Simulation summary

When the (100) surface of TaNbC2 (space group C2/m) (6.3 Å film) is calculated with PBEsol, the DOS within ~0.2 eV of EF is 0.426 states/eV per atom.